First-principles data

Hf₀.₅Zr₀.₅O₂ + 6.25 at.% Ba + 12.5 at.% Ta (cation basis), orthorhombic Pbca, antipolar, stress-free, one quasi-random Hf13Zr13Ta4Ba2O64 cell; PBEsol (remark: not checked against measurements); energy relative to the polar Pca21 phase -16.1 meV per formula unit
interstitial Rh impurity in hydrogenated silicon carbonitride dielectric (amorphous SiCN:H, [H] = 21 at.%), charge +3, Fermi level at mid-gap, mean over cells' lowest sites; r²SCAN (remark: not checked against measurements; the glass is a bond-switching model; the guest binds to a flaw of the glass in some cells); solution energy (against bulk Rh) 3.31 eV; solution energy (against a free Rh atom) -2.10 eV
cubic Mo [#229], unsupported (111) film with a thickness of 1.18 nm, made, 13 atomic layers, with 5.8 H atoms/nm² adsorbed in an ordered layer on the top face, 300 K, current along [1-21]; PBEsol on rescaled r2SCAN geometries (remark: not checked against measurements); ballistic conductance per width 7.70 G₀/nm; ballistic conductance per cross-sectional area 0.508 ×10¹⁵ S/m²; ratio to the bulk's ballistic conductance per area 0.398; ratio to the bulk's conductivity (at the same constant relaxation time) 0.134; ratio to the clean film's ballistic conductance (along the same crystal direction) 1.00
TiN(001)–amorphous SiO₂–TiN(001) junction with O added at an areal density of 1.7 nm⁻², O atom (bonded to 1 Si at 1.62 Å and 1 La at 2.20 Å with an angle of 149°; bonded to the added La; 3.7 Å into the amorphous SiO2 from the electrode's outer plane) at La on Si's site (2.9 Å into the amorphous SiO2 from the electrode's outer plane) in a stack; LAK ΔSCF on r2SCAN geometries (remark: atoms' shifts narrowly missed their lab check; one small model of the interface; atoms move off their sites); core-level O 1s binding-energy shift (relative to the same atom without the defect) -2.13 eV
InP, Ru-for-In substitution, net spin 0 μB at charge +1 and 1 μB at charge 0; HSE06 (remark: such energies were too low in their lab check); vertical emission energy if radiative (electron capture at charge +1) 0.32 eV; vertical photoionization energy (electron release from charge 0) 0.71 eV; vertical emission energy if radiative (hole capture at charge 0) 0.64 eV; vertical photoionization energy (hole release from charge +1) 1.03 eV
tetragonal ZrSiO₄ [#141], Ta-for-Zr substitution; HSE06 (remark: the carriers may be the host's own; a charge may not be stable; this method missed its lab check); lowest stable charge -1 e
beta-Ga₂O₃ [#12], P-for-O substitution, on the O site with 4 Ga neighbours at a mean 2.01 Å, net spin 1 μB at charge +4 and 0 μB at charge +3; HSE06 (remark: it has rearranged away from the named sites; one charge is never the lowest (negative U); the same atoms are lower as another defect; an unsure charge correction); transition level above valence band (+4/+3) 1.58 eV; transition level below conduction band (+4/+3) 2.63 eV
glassy Nb₂O₅, reaction Nb-O + HBr → Nb-Br + H-O of one molecule with one Nb-O bond, at one 2.01 Å bond picked as typical, with the attacked Nb bonded to 5 O, and the leaving O to 2 Nb at an angle of 141° to the bond; r2SCAN+rVV10 (remark: a learned potential made the glass; other bonds change too; the molecule splits at another bond first; the attacked bond doesn't fully break); zero-point correction to the reaction energy (from the free gas and the empty glass) 0.15 eV
a shorted capacitor of tetragonal (P4mm) KNbO3 (001) between Rh(001) electrodes, 16 cation planes thick, ending in NbO2 below and KO above, fcc Rh strained to fit the film, abrupt single-domain model, polarized toward the top interface; HSE06 band edges on the r2SCAN+rVV10 line-up (remark: this method missed its lab check; sensitive to the k-mesh; a band edge is near the Fermi level in r2SCAN+rVV10, so carriers may spill into the film); electron barrier (interface that the polarization points away from) 0.40 eV; electron barrier (interface that the polarization points toward) 0.27 eV; hole barrier (interface that the polarization points away from) 2.51 eV; hole barrier (interface that the polarization points toward) 2.64 eV
Si-N cleavage reaction in the SiN_x wet etch by aqueous HF (model cluster Si(OH)₃-NHSiH₃), 2 further explicit waters, etchant at 1 mol/L, associative path; DLPNO-CCSD(T)/CBS//B3LYP-D4 plus ωB97M-V/SMD solvation (remark: this method missed its lab check; ωB97M-V's Si-N barriers are far below those from measured etch rates); Gibbs energy barrier at 25 °C (largest rise from the reactants or any minimum reached first) 65.6 kJ/mol; log10 of the Eyring rate per bond in s⁻¹ (25 °C, 1 mol/L of etchant) 1.3
TaSi2 [P6222], S trapped at a vacancy of Si; r2SCAN+rVV10 on rescaled r2SCAN geometries (remark: not checked against measurements); log10 of the vacancies per host atom needed to trap half of the S (100 °C) -85.5; log10 of the vacancies per host atom needed to trap half of the S (400 °C) -47.4; log10 of the vacancies per host atom needed to trap half of the S (800 °C) -29.7
HfO2 [Pca21], Y on Hf's site next to interstitial H, charge +1, spin 1/2, about C1 symmetry, nucleus: O with 2 Hf at 2.10 to 2.15 Å, 1 O at 2.36 Å and 1 Y at 2.39 Å, with the most spin; HSE06 (remark: the electron may be partly the host's own); principal ¹⁷O hyperfine value (smallest in size) 48.4 MHz; principal ¹⁷O hyperfine value (middle in size) 49.8 MHz; principal ¹⁷O hyperfine value (largest in size) -249 MHz; core-polarization part of the isotropic ¹⁷O hyperfine coupling 85.1 MHz
pristine Al(111), ordered monolayer of the carboxylic acid C5H10O2 (R-COOH → RCOO* + ½ H2, R = butyl), 4.15 molecules per nm², 2 per cell; rev-vdW-DF2 (remark: this kind of calculation missed its lab check); monolayer thickness (from the uncoated surface's top atom to the molecules', not counting H) 6.6 Å
Ta2C [P-3m1], Cr migration by the interstitial mechanism; r²SCAN (remark: not checked against measurements); migration barrier (within the (001) plane) 2.92 eV; upper bound on the migration barrier (in all three dimensions) 4.14 eV; solution energy at the highest saddle (against bulk Cr) 8.37 eV
In-Zn-O in the amorphous phase (In:Zn at. ratio 1:3), H on metal at interstitial H (charge -1); LAK on r2SCAN geometries (remark: such values missed their lab check, which had only other elements; a learned potential made the glass; some sites may ionize in a larger cell; some sites aren't minima in HSE06; some sites include a lasting rearrangement of the glass; most sites probably have a lower form); size of the quadrupole coupling C_Q of ²H (mean over 28 sites) 0.058 MHz; size of the quadrupole coupling C_Q of ²H (lowest of 28 sites) 0.027 MHz; size of the quadrupole coupling C_Q of ²H (highest of 28 sites) 0.091 MHz; scatter (1σ) of the size of the quadrupole coupling C_Q of ²H (over 28 sites) 0.014 MHz; size of the quadrupole coupling C_Q of ²H (mean over the 3 sites where it's bonded to 1 In and 1 Zn) 0.071 MHz; size of the quadrupole coupling C_Q of ²H (mean over the 4 sites where it's bonded to 1 In and 2 Zn) 0.052 MHz
Si(100)(2×1)-Br (one Br atop each dimer atom) with 3.4 F per nm² substituted for Br, removal of one surface atom as SiF2(g), 1.18 nm² cell; HSE06//r2SCAN+rVV10 (remark: not checked against measurements; an upper bound); removal energy (at the easiest site found, with any ligands taken from the surface) 4.70 eV
CH₃CH₂OH* → CH₃CHOH* + H*, Ru(0001), 1.9 chd nm⁻² precoverage, 1.59 nm² cell, chd: 1,3-cyclohexadiene; rev-vdW-DF2; C-H distance in the transition state (breaking bond) 1.49 Å; magnitude of the transition state's imaginary frequency (rigid slab) 938 cm-1; net Bader charge on the adsorbate in the transition state -0.17 e; zero-point correction to the forward barrier -0.16 eV
bixbyite In₂O₃, interstitial O neighboring a Sn-for-In substitution, charge 0, spin 1/2, on the In site with 6 O at a mean 2.19 Å, about C1 symmetry, nucleus: O with 1 Sn at 2.08 Å, 2 In at 2.09 to 2.16 Å and 1 O at 2.14 Å, 2.14 Å from the atom with the most spin; r2SCAN on HSE06 geometries (remark: this charge is never the stable one; in a test radical the isotropic part was over 25% off the all-electron value); isotropic ¹⁷O hyperfine coupling a -87.3 MHz; axial ¹⁷O hyperfine coupling b (A∥ = a + 2b) -60.0 MHz
hexagonal GeO₂, Si-for-Ge substitution neighboring a F-for-O substitution, charge 0, spin 1/2, about C1 symmetry, nucleus: Ge with 3 O at 1.77 to 1.78 Å, with the most spin; DD-PBE0 on HSE06 geometries (remark: this charge is never the stable one); quadrupole coupling eQVzz/h of ⁷³Ge -8.90 MHz; net spin on the atom (in its Voronoi cell) 0.515 electrons
H₂* → 2 H* on CH₂CHCH₂-precovered Rh(211) (2.8 CH₂CHCH₂/nm²), 1.07 nm² cell; harmonic transition-state theory on r2SCAN+rVV10//rev-vdW-DF2 (remark: the same calculation in rev-vdW-DF2 missed its lab check on clean surfaces' barriers; an adsorbed state may be short-lived; it may split as it lands; the barrier may be too high, as the path starts above the reactants' lowest state; the slab's lower magnetic state isn't used); log10 of the forward rate constant in s⁻¹ (200 °C) 11.5; log10 of the forward rate constant in s⁻¹ (300 °C) 11.9; log10 of the forward rate constant in s⁻¹ (400 °C) 12.2
aqueous cleavage of the Ge-Ge bond of Ge(OGeH3)3-GeH3 (a cluster model of germanium under its native oxide) by F⁻, 3 further explicit waters, etchant at 1 mol/L, associative path; ωB97M-V/SMD//B3LYP-D4 (remark: this method missed its lab check; rough, as its top isn't a saddle; ωB97M-V's barriers for Ge and SiGe are far above those from measured etch rates); Gibbs energy barrier at 25 °C (largest rise from the reactants or any minimum reached first) 130.4 kJ/mol; log10 of the Eyring rate per bond in s⁻¹ (25 °C, 1 mol/L of etchant) -10.0; log10 of the second-order Eyring rate constant per bond in L mol⁻¹ s⁻¹ (25 °C, dilute limit) -10.0
cubic Ni₃Si [#221], Pᵢ diffusion, on the way P takes a site of Ni and pushes that atom out, at the highest saddle for diffusion in three dimensions, P next to 8 Ni and 4 Si, host Ni displaced off the lattice sites; r²SCAN; vibrational energy ħω of P in the fixed host (lowest of three modes) 32 meV; vibrational energy ħω of P in the fixed host (middle of three modes) 40 meV; vibrational energy ħω of P in the fixed host (highest of three modes) 50 meV
a-In–Ga–Zn–O with cation ratio In:Ga:Zn = 5:1:6, O atom (bonded to 1 Ga and 3 Zn; 3.06 Å from the defect) at an O vacancy with one H 2.7 Å away (charge -1; as H on metal; the missing O was bonded to 1 In, 1 Ga and 1 Zn; the metals nearest to the vacant site are Ga at 1.6 Å, Zn at 1.7 Å, In at 2.3 Å, Zn at 3.2 Å and Zn at 3.7 Å); LAK on r2SCAN geometries (remark: such values missed their lab check; a learned potential made the glass; it may ionize in a larger cell; metals trap two of the electrons, and in HSE06 such forms are almost never as stable as charge +1); quadrupole coupling C_Q of ¹⁷O -1.73 MHz
planar-constrained hexagonal h-AlN with 16.7% of the cations replaced by Li and 16.7% by P, stress-free, one quasi-random Al32Li8P8N48 cell; HSE06 on r2SCAN+rVV10 geometries (remark: this method missed its lab check); calculated band gap (counting any defect levels) 1.68 eV
SiF₂I₂* dissociation to SiFI₂* and F* on C54-phase TiSi₂(131) with mixed Si/Ti termination (indexed with a < b < c); RPBE//rev-vdW-DF2 (remark: it probably has a faster way to split; only an estimate, as no saddle converged; a reactant or product has no intact minimum); energy of the transition state relative to the gas-phase reactant 0.06 eV
amorphous SiOCN with 11% H (modelled as Si40O40N18C10H14), one Ne atom, at one cell's bottleneck, in a ring of 8 Si, 2 C, 1 N and 5 O atoms, centred 2.07 Å from the nearest atom of the undisturbed glass, closest contact Ne to H 2.28 Å; PBE0-D3(BJ) on r2SCAN+rVV10 geometries (remark: not checked against measurements; the glass is a bond-switching model); barrier to permeation (highest point of the easiest path through the glass, relative to the free gas) 0.44 eV; barrier to diffusion (highest point of the easiest path through the glass, relative to the lowest site) 0.53 eV
zinc blende AlN co-doped with 12.5% Li and 12.5% P on the cation sites, stress-free, one quasi-random Al36Li6P6N48 cell; HSE06 on r2SCAN+rVV10 geometries (remark: not checked against measurements); highest filled level relative to the wurtzite phase's (aligned at the anions) -0.42 eV; lowest empty level relative to the wurtzite phase's (aligned at the anions) 0.10 eV
GaAs, Te-for-As substitution neighboring antisite As on the Ga sublattice, charge 0, spin 1/2, about C3v symmetry, nucleus: As with 4 Ga at 2.45 to 2.46 Å, 6.15 Å from the atom with the most spin, mean of 6 alike; r2SCAN on HSE06 geometries; net spin on the atom (in its Voronoi cell) 0.006 electrons
wurtzite CdS (P63mc) with In on 2.78% of the Cd sites (5.5×10²⁰ cm⁻³), periodic array of neutral dopants, at the undoped r2SCAN+rVV10 lattice, site symmetry 3m; r²SCAN (remark: not checked against measurements); mean nearest-neighbor distance of In 2.505 Å; shortest nearest-neighbor distance of In 2.504 Å; longest nearest-neighbor distance of In 2.509 Å; displacement of In from the lattice site 0.00 Å; mean nearest-neighbor distance of the replaced atom in the undoped host 2.534 Å
TaN/o-Hf₀.₅Zr₀.₅O₂/TaN stack in short circuit ((001)-oriented Pca2_1 film, Ta-terminated (111) electrodes), 8 cation planes thick, ordered alloy, rock-salt TaN strained to fit the film, abrupt single-domain model, polarization counted from cubic fluorite, with 1/2 O added for each outermost cation at its top interface, polarized toward the top interface, planes counted from the interface that the polarization points away from; r2SCAN+rVV10 (remark: not checked against measurements; an electrode reconstructed); density of states at the Fermi level in cation plane 7 0.0077 per eV per cation; density of states at the Fermi level in cation plane 8 0.11 per eV per cation
α-Al₂O₃, Ge-for-Al substitution, charge -3, Ge relaxed off the site; PBEsol (partly with r2SCAN force constants) + T-matrix (remark: not checked against measurements; the defect's scattering is probably a little low; a charged defect's resonance can depend on the cell's size); lowest resonant phonon-scattering frequency (sharp or broad, from the scattering phase shifts) 2.7 THz
tetragonal IrO₂ [#136], Ti diffusion via vacancies, on Ir's site, paired with a vacancy of Ir; optB86b-vdW on r2SCAN geometries (remark: not checked against measurements); solute-vacancy binding energy (positive if they attract) 0.27 eV